{"compound": "a-Ti₂₄W₃₆N₄₀", "system": "melt-quenched", "method": "GGA-PBEsol", "remark": "its elements have begun to separate, so it may depend on the cell's size; a learned potential made the glass", "shortest distance from Ti to the nearest Ti [Å]": 2.66, "shortest distance from Ti to the nearest W [Å]": 2.57, "shortest distance from Ti to the nearest N [Å]": 1.87, "shortest distance from W to the nearest W [Å]": 2.47, "shortest distance from W to the nearest N [Å]": 1.88, "shortest distance from N to the nearest N [Å]": 2.43}